crystal & system & functional & remark & result \\
\hline
the reaction N2H4* + Cl* → NH2NH* + HCl* on Cu(111) & - & optB88-vdW//rev-vdW-DF2 & not checked against measurements & reaction energy for separately adsorbed reactants and products 1.20 eV \\
NH$_2$/NH-terminated β-Si$_3$N$_4$(0001) (6.0 NH$_2$ nm⁻², 6.0 NH nm⁻²) & reaction N-H* + N-Si(SiCl3)Cl2* → (N)2Si(SiCl3)Cl* + HCl (later ligand exchange; following N-H* + Si2Cl6 → N-Si(SiCl3)Cl2* + HCl; the grafted Si is bonded to one NH of the surface; SiCl3 = trichlorosilyl), in-plane supercell area 1.50 nm² & HSE06-D3(BJ)//r2SCAN+rVV10 & not checked against measurements & best-site reaction energy, products separated 0.72 eV \\
reaction cyclo[C(CHC)CCCHCH]* → cyclo[CCCCHCH]* + CHC* on Al-terminated RuAl(100) & - & r2SCAN+rVV10//rev-vdW-DF2 & not checked against measurements & reaction energy for separately adsorbed reactants and products 1.38 eV \\
the reaction SiH3SiH2* → SiH3* + SiH2* on Si-terminated hexagonal MoSi2(10-11) & - & optB88-vdW//rev-vdW-DF2 & not checked against measurements; a bond is so stretched that an adsorbate may be little more than its pieces & reaction energy for separately adsorbed reactants and products -0.51 eV \\
surface reaction CNH(ads) → NH(ads) + C(ads) on the Si/Ti-terminated (131) face of C54-TiSi$_2$ (lattice parameters a < b < c) & - & optB88-vdW//rev-vdW-DF2 & not checked against measurements; the surface itself rearranges & reaction energy for separately adsorbed reactants and products -0.84 eV \\
clean Si(111)-2×2 with adatoms & reaction NH3(g) → NH2* + H* (dissociative adsorption; NH2 goes to the Si adatom and H to the Si rest atom) at an adatom and the nearest rest atom (bare Si and bare Si), A$_{cell}$ = 1.54 nm² & HSE06-D3(BJ)//r2SCAN+rVV10 & not checked against measurements & reaction energy ΔE (separated reactants → product) -2.15 eV \\
α-cristobalite SiO$_2$(101) surface with 4.9 single silanols/nm² & etch step (*O)2ZrF2 + HF(g) + H2O(g) → (*O)ZrF3···*OH + H2O(g) (HF adding across the Zr-O back bond, with H2O as the proton's relay; once the site has reacted with 1 HF; Zr in place of the reacting Si atom; the site also has a dative bond to *OH), A$_{cell}$ = 1.63 nm² & rev-vdW-DF2//r2SCAN+rVV10 & not checked against measurements; the product is barely a minimum & adsorbed product complex energy with respect to the isolated reactants -1.48 eV; E$_{des}$ of the gaseous product 0.82 eV \\
bare Ru(0001) & reaction HfCl4 → HfCl3* + Cl* at a full inhibitor layer of benzenethiol (bound by PhSH → C6H5* + S* + ½ H2; 1.9 per nm²), 1.57 nm² cell & optB88-vdW//r2SCAN+rVV10 & not checked against measurements; the inhibitors move aside, over an unknown barrier & ΔE$_{rxn}$ (separated reactants → adsorbed products) -0.84 eV \\
reaction Al(C2H5)2(EtCp)* → Al(C2H5)(EtCp)* + C2H5* on Al/Ni-terminated NiAl(110) & - & rev-vdW-DF2 & this method puts whole depositions too far uphill; a bond is so stretched that an adsorbate may be little more than its pieces & reaction energy for separately adsorbed reactants and products 0.08 eV \\
H-passivated Ge(001)-(2×1) with −3.0% biaxial in-plane strain & reaction H* + H* → H2(g) (recombinative desorption) at neighbouring atoms of two dimers in one row (Ge-H and Ge-H), in-plane supercell area 2.41 nm² & RPBE//r2SCAN+rVV10 & not checked against measurements & reaction energy including product desorption 1.06 eV; reaction energy with products still adsorbed 1.32 eV; desorption energy of the volatile product -0.26 eV \\
amorphous SiC:H dielectric whose H atomic fraction is 42% (represented by Si$_{40}$C$_{44}$H$_{60}$) & reaction Si-H + H2O → Si-OH + H2 of one molecule with one Si-H bond, single 1.48 Å bond chosen as typical, d(Si–H) = 1.48 Å and d(Si–C) = 1.92, 1.93, 2.03 Å at the attacked Si, leaving H coordinated to 1 Si & r2SCAN on r2SCAN+rVV10 geometries & the same calculation in r2SCAN+rVV10 missed its lab check on reaction energies; the glass is a bond-switching model & overall reaction energy from the separated molecule and glass to the reacted glass and gaseous by-product (negative if exothermic) -0.58 eV \\
surface reaction CH$_2$CH$_2$OH_ads → CHCH$_2$OH_ads + H_ads on single-crystal Ir(111) & - & RPBE//rev-vdW-DF2 & not checked against measurements & reaction energy for separately adsorbed reactants and products -0.03 eV \\
H atom transfer from adsorbed CH$_2$OH to the Al-terminated Al$_3$Ta(110) surface, leaving HCHO* & - & r2SCAN+rVV10//rev-vdW-DF2 & not checked against measurements & reaction energy for separately adsorbed reactants and products 0.08 eV \\
Co(0001) (clean surface) & reaction AlMe2(OiPr) → AlMe(OiPr)* + Me* (AlMe2(OiPr) = isopropoxodimethylaluminium), in-plane cell area 0.84 nm² & rev-vdW-DF2//r2SCAN+rVV10 & not checked against measurements & ΔE$_{rxn}$ (separated reactants → adsorbed products) -1.94 eV \\
bare TiN(100) & reaction Mo(NtBu)2(NMe2)2 → Mo(NtBu)2(NMe2)* + NMe2* (Mo(NtBu)2(NMe2)2 = bis(tert-butylimido)bis(dimethylamido)molybdenum) at a full inhibitor layer of 3-hexyne (bound by hexyne → C6H9* + ½ H2; 2.8 per nm²), less one molecule per cell,, 1.78 nm² cell & optB88-vdW//r2SCAN+rVV10 & not checked against measurements; a product has no bond to the surface, and might desorb & ΔE$_{rxn}$ (separated reactants → adsorbed products) -0.50 eV \\
amorphous Al2O3 with 7.2 OH per nm² & reaction O-[C4H12NSi]* + Hf(NMe2)4 → O-Hf(NMe2)3* + [C4H12NSi]NMe2 (Hf(NMe2)4 = tetrakis(dimethylamido)hafnium) at a full inhibitor layer of bis(dimethylamino)dimethylsilane (bound by SiMe2(NMe2)2 + H* → SiC4H12N* + C2H7N; 1.8 per nm²), less one molecule per cell,, 1.11 nm² cell & r2SCAN+rVV10 & not checked against measurements; one patch of a glass that a learned potential made; the slab has a lower form & ΔE$_{rxn}$ (separated reactants → adsorbed products) -0.22 eV; energy of the separated products relative to the separated reactants -0.03 eV \\
decomposition step of surface-bound cyclic C(CH$_2$CH$_3$)(O)CCHCHCHCH to cyclic C(CH$_2$CH$_3$)(O)CCCHCHCH plus adsorbed H on Mo(321) & - & rev-vdW-DF2 & not checked against measurements & reaction energy for separately adsorbed reactants and products -0.73 eV \\
the reaction Rh(CH3C(O)CC(CH3)O)* → Rh* + CH3C(O)CC(CH3)O* on Al/Rh-terminated RhAl(110) & - & RPBE//rev-vdW-DF2 & this method puts whole depositions too far uphill & reaction energy for separately adsorbed reactants and products -0.11 eV \\
bare W(110) & reaction C2H3O2* → C2H3O* + O* at a full inhibitor layer of acetic acid (bound by AcOH → C2H3O2* + ½ H2; 7.4 per nm²), 1.48 nm² cell & optB88-vdW//r2SCAN+rVV10 & r2SCAN+rVV10 missed its lab check on layers' densities and losses; the products may lie far above their lowest places & ΔE$_r$ (products adsorbed on the surface) 1.96 eV \\
amorphous WO$_3$ slab with a surface OH density of 4.1 per nm², modeling the native oxide on tungsten & reaction Hf(NEtMe)4 → Hf(NEtMe)3* + NEtMe* (Hf(NEtMe)4 = tetrakis(ethylmethylamido)hafnium), in-plane cell area 1.46 nm² & HSE06-D3(BJ)//r2SCAN+rVV10 & not checked against measurements; one patch of a glass that a learned potential made & ΔE, separated reactants → adsorbed products, annealed surface -2.21 eV \\
(111) surface of rhodium carrying 1.0 Br per nm² on the terrace & etch step *RhBr + *Br → RhBr2(g) (the Rh is an adatom, and takes Br from the terrace), 0.99 nm² slab cell & r2SCAN+rVV10 & not checked against measurements; r2SCAN+rVV10's magnetism here may be an artefact; the open-shell product is less sure & net reaction energy after product desorption 4.80 eV; energy to desorb the gaseous product 5.01 eV \\
CH$_2$CHCH$_2$* -> CH$_2$CHCH* + H* on PtSi(011) with Si termination, in the b < a < c setting & - & RPBE//rev-vdW-DF2 & not checked against measurements & reaction energy for separately adsorbed reactants and products -0.53 eV \\
amorphous HfO$_2$ with 6.7 OH/nm² & reaction O-H* + SiMe3(NHSiMe3) → O-SiMe3* + SiMe3(NH2) (SiMe3(NHSiMe3) = hexamethyldisilazane), in-plane cell area 1.19 nm² & ωB97M-V//r2SCAN+rVV10 & not checked against measurements; one patch of a glass that a learned potential made & ΔE$_{rxn}$ (separated reactants → adsorbed products) -1.67 eV; energy of the separated products relative to the separated reactants -0.64 eV; ΔE$_{des}$ (gaseous product) 1.03 eV \\
clean Si(001)-(2×1) & reaction BH3(g) → BH2* + H* (dissociative adsorption; BH2 goes to the C atom and H to the Si atom) at the two atoms of one dimer (bare Si and bare C), in-plane supercell area 2.36 nm² & HSE06-D3(BJ)//r2SCAN+rVV10 & not checked against measurements & reaction energy from separated reactants to product -2.69 eV \\